Simulation summary

TaCo6Cu (space group P4/mmm) / r²SCAN / density of states within about 0.2 eV of the Fermi energy 0.681 states/eV per atom / DOS spin polarization near E_F -85.56 % / maximum local spin moment 1.819 Bohr magnetons
Cu4Se3 (space group #141) / MACE-MPA-0 (machine-learned potential) / average volume per atom 22.5 A^3/atom